First-principles data

LiAg2SbS4 (I-4) by SOGGA11 => volume 25.7 Å³/atom
BaMgCu2 (R-3m) by BEEF-vdW => density of states within about 0.2 eV of the Fermi level 0.567 states/eV per atom, mean Fermi velocity 5.334 10⁵ m/s
YAgS2 (C2/m) by PBEsol => formation energy -1.38 eV/atom
LiSrZnF6 (P312), -0.75% biaxial strain in the (0001) plane by HSE06 => density of states within about 0.2 eV of the Fermi level 0.903 states/eV per atom, energy relative to the unstrained cell 0.378 meV/atom, mean in-plane stress, positive in tension -0.637 GPa
AgCd2GaSe4 (I-42m) by r2SCAN => mean electron effective mass 0.10 m_e
rhombohedral BFO, uniaxially strained by -1.5% along [0001], zero transverse strain by r2SCAN (remark: without LO-TO splitting) => highest zone-center phonon frequency 636 cm-1; vs lab value: unstrained BiFeO3 (R3c): highest zone-centre phonon = 598.84 cm⁻¹ (E mode, highest Raman-active mode)
FrRb2TaO4 (I-42m) by mBJ => mean electron effective mass 0.53 m_e
ZrHfAg (P4/nmm) by PET-OMAD-S (machine-learned potential) (remark: without LO-TO splitting) => highest zone-center phonon frequency 169 cm-1
TaRh2 (Cmcm) by r2SCAN => formation energy -0.50 eV/atom
LaPd3Au2 (P6/mmm), fixed SrPd3Au2 cell by HISS => calculated band gap 0.00 eV
NiAl2 (P2_1/m) by PBEsol => electron-phonon coupling constant λ 0.422, electrons' mean free path at 300 K 7.029 nm
La4SnSe3 (I4/mmm) by HSE06 => density of states within about 0.2 eV of the Fermi level 0.345 states/eV per atom, shear modulus (Hill average) 36.67 GPa, Young's modulus (Hill average) 92.57 GPa, elastic constant C11 158.6 GPa, elastic constant C12 17.02 GPa, elastic constant C13 17.75 GPa
chalcopyrite magnesium germanium arsenide by r2SCAN+rVV10 => volume 24.4 Å³/atom
TiAg (Pmma) by HSE06 (remark: without LO-TO splitting) => highest zone-center phonon frequency 219 cm-1
MnCo (Pmma) by MEAM (force field) => volume 11.4 Å³/atom
ordered Mg0.8Zn0.2O (I4/mmm) by PBEsol => formation energy -2.54 eV/atom
B2NP (P3m1), (10-10) biaxial strain, ε = +1% by PBEsol => energy relative to the unstrained cell 3.058 meV/atom, mean in-plane stress, positive in tension 5.756 GPa
TiCr5Se6 (P-31m) by PBEsol+DMFT => calculated band gap 0.00 eV
Ta2B (ditantalum boride) (R3m) by LDA (remark: doubtful: it includes the strain energy of another functional's geometry) => formation energy -0.28 eV/atom
Sr3In4 (Immm) by HSE06 => density of states within about 0.2 eV of the Fermi level 0.418 states/eV per atom, shear modulus (Hill average) 19.64 GPa, Young's modulus (Hill average) 47.41 GPa, Poisson's ratio (Hill average) 0.207, longitudinal speed of sound in a polycrystal 3.245 km/s, transverse speed of sound in a polycrystal 1.973 km/s
SrAgSi (P6_3/mmc) by PBEsol => density of states within about 0.2 eV of the Fermi level 0.859 states/eV per atom, shear modulus (Hill average) 26.05 GPa, Young's modulus (Hill average) 67.88 GPa, elastic constant C11 108.7 GPa, elastic constant C12 61.14 GPa, elastic constant C13 33.95 GPa
MgCd3SeTe3 (R3m), [11-20]–[0001] shear strain: +1.2% by HSE06 => calculated band gap 1.64 eV
ordered SnSe0.5Te0.5 (Pmm2) by PBEsol (remark: without LO-TO splitting) => highest zone-center phonon frequency 96 cm-1
Si4C3Ge (I-42m), -0.5% uniaxial strain along [110] by PET-OMat-S (machine-learned potential) => volume 12.7 Å³/atom
InGaAl2N4 (I-4), +1.5% biaxial strain in the (001) plane by mBJ => calculated smallest direct gap 3.005 eV
Zn3S2Te (P3m1) by PBEsol (remark: without LO-TO splitting) => highest zone-center phonon frequency 330 cm-1
HfV2 (I4/mmm) by PBEsol => resistivity times mean free path, ρλ (in the basal plane) 6.567 10⁻¹⁶ Ω m², resistivity times mean free path, ρλ (along c) 11.83 10⁻¹⁶ Ω m²
Cs2LiInI4 (P2/m) by PBEsol => lowest optical phonon at the zone centre (negative if imaginary) -85.52 cm⁻¹, mean electronic relative permittivity 3.992, long-wavelength refractive index (mean over directions) 1.998
ZrGeO4 (Cmmm), -0.8% biaxial strain in the (010) plane by HSE06+BSE => refractive index at 589 nm with excitons 2.125
Ba2InAlO5 (Imma) by MACE-MPA-0 (machine-learned potential) => formation energy -2.65 eV/atom
TiGeO4 (I-4m2) by PBEsol => volume 11.0 Å³/atom
Na8SF6 (R-3), fixed Ag8SF6 cell by r2SCAN => calculated smallest direct gap 3.438 eV